| formula | system | theory | remark | result |
|---|---|---|---|---|
| thermal ALD Mo on Mo(110), pulse sequence MoCl5 → O2 → H2 | doses: 10 Pa for 2 s then 100 Pa for 10 s then 100 Pa for 10 s, with 5 s purges | a mean-field microkinetic model on optB88-vdW//rev-vdW-DF2 (worse than guessing on published processes) | this model missed its lab check; saturation is unsure, as dense layers rebuild the surface; no growth of Mo, with solid MoO2 favoured; that may be false, as this functional puts deposition too far uphill | net GPC (Mo, 100 °C) 0.00 atoms/nm²; net GPC (Mo, 200 °C) 0.00 atoms/nm²; net GPC (Mo, 300 °C) 0.00 atoms/nm²; net GPC (Mo, 400 °C) 0.00 atoms/nm² |
| thermally activated ALD of MoSi2 on the silicon-terminated (10-11) plane of its hexagonal form, dosing MoF5 and then Si2H6 | doses: 10 Pa for 2 s then 100 Pa for 10 s, with 5 s purges | a mean-field microkinetic model on optB88-vdW//rev-vdW-DF2 (worse than guessing on published processes) | this model missed its lab check; some by-products' volatility is assumed; saturation is unsure, as dense layers rebuild the surface; self-limited growth, off the film's composition; the amount may depend on the film's assumed reach | net GPC (Mo, 100 °C) 3.5 atoms/nm²; net GPC (Si, 100 °C) 4.1 atoms/nm² |
| Mo3Si-on-Mo3Si(110) thermal ALD (Si-terminated starting surface, MoO2Br2 pulse, then SiHCl3 pulse, then H2 pulse) | doses: 10 Pa for 2 s then 100 Pa for 10 s then 100 Pa for 10 s, with 5 s purges | a mean-field microkinetic model on RPBE//rev-vdW-DF2 (worse than guessing on published processes) | this model missed its lab check; some by-products' volatility is assumed; saturation is unsure, as dense layers rebuild the surface; no growth of Mo3Si, with solid SiO2 favoured; that may be false, as this functional puts deposition too far uphill | net GPC (Mo, 400 °C) 0.075 atoms/nm²; net GPC (Si, 400 °C) 0.072 atoms/nm² |